Computed values

According to TM, a FrNbF6(11-20) slab (R-3) (8.1 Å thick layer) has a CBM depth below vacuum of 3.83 eV.
According to rVV10, a nanosheet of Sb2STe2 (Pm) (2-layer stack) (remark: doubtful) has a CBM depth below vacuum of 5.12 eV.
According to PBEsol+SOC, the (110) surface of USb (Fm-3m) (8.6 Å film) has an electron work function of 3.81 eV.
According to LDA, the (001) surface of TiNbSi4 (C2/m) (21.5 Å film) has a density of states within about 0.2 eV of the Fermi energy of 0.437 states/eV per atom.
At the HSE06 level, the Ir_Co defect in ZrCo4Au (F-43m) (site fraction 1/16) shows a density of states within about 0.4 eV of the Fermi energy of 0.319 states/eV per atom, a degree of spin polarisation around E_F of -7.80 % and a largest single-site spin moment (m_max) of 2.115 μB.
At the PBEsol level, a Sr2HfBiO6(010) slab (P21/c) (8.9 Å thick layer) (remark: doubtful: a missing or small moment may come from starting with too little spin, or none) shows an electron work function of 5.41 eV.
According to r²SCAN, the V_O^{×} defect in SrB2MnO6 (R-3) (periodic cell with 40 atoms) has an average outward breathing displacement of the defect's nearest neighbours of 0.900 Å and a largest displacement of a host atom of 1.017 Å.
According to PET-MAD-S 1.6 (machine-learned potential), a SrPt2InSb(010) slab (P21/m) (9.0 Å thick layer) (remark: doubtful: the cells may differ in a second way, such as a distortion that only some of them made, so their differences needn't come from the stated change) has a surface formation energy of 0.81 J m⁻².
According to LDA, a sheet of HfSn4S9Se (Cm) (1 layer) has a CBM depth below vacuum of 5.79 eV.
At the PET-OMat-S (machine-learned potential) level, the Sb_Ca^{×} defect in Ca2RhNi3Sb4 (P-4m2) (pure-element reservoirs, 30-atom supercell) shows a formation enthalpy of 2.34 eV.
According to r²SCAN, V2Pt3 (I4/mmm) has a unit-cell parameter a of 2.708 Å and a lattice parameter c of 19.44 Å.
At the PBEsol level, a Ca4Zn3In(100) slab (I4/mmm) (10.4 Å thick layer) shows an electron work function of 3.21 eV.